{"formula": "Sr5CaSSe3Te2", "sg": "Cm, #8", "xc": "HSE06", "computed band gap [eV]": 2.7}
{"formula": "Hf2CSn", "sg": "R3m", "case": "(11-20) surface, 6.6 Å film", "xc": "PBEsol", "density of states within about 0.2 eV of the Fermi level [states/eV per atom]": 0.753}